Simulation summary

At the PBEsol on r2SCAN+rVV10 geometries level, a slab model of the orthorhombic Pbcn HfO2 (100) surface (free-standing, 6 cation layers) (bare slab, lateral cell dimensions optimized, areas based on the original cut, indices in the 4.9 × 5.7 × 5.2 Å basis) (remark: not checked against measurements) shows a surface energy σ (mean of both faces) of 1.86 J m⁻², an energy difference E − Em (m: bulk monoclinic P21/c phase) of 707.6 meV per cation, a parent-crystal ΔE vs. bulk monoclinic (P21/c) of 133.1 meV per cation and an abs. face-to-face vacuum-level offset of 0.00 eV.
At the one-shot HSE06 on r2SCAN+rVV10 orbitals and geometries level, a free-standing (110) film of 16 cation layers cut from polar orthorhombic (Pca21) Hf0.5Zr0.5O2 (polar axis c, Hf and Zr in alternate planes, bare) (remark: not checked against measurements) shows a surface energy σ (mean of both faces) of 1.59 J m⁻², an energy difference E − Em (m: bulk monoclinic P21/c phase) of 295.7 meV per cation and a parent-crystal ΔE vs. bulk monoclinic (P21/c) of 66.7 meV per cation.
According to LDA on r2SCAN+rVV10 geometries, a free-standing (-111) slab of monoclinic (P21/c) ZrO2 with 5 cation layers (HF coverage of 1 per 44 Å² on each side) (remark: not checked against measurements) has a surface energy σ (mean of both faces, relative to the crystal and free HF at 0 K) of 0.52 J m⁻², an energy with respect to the bulk monoclinic (P21/c) phase and isolated HF at 0 K of 144.5 meV per cation and an integral adsorption energy per HF, starting from the uncovered film (negative for exothermic uptake) of -2.138 eV.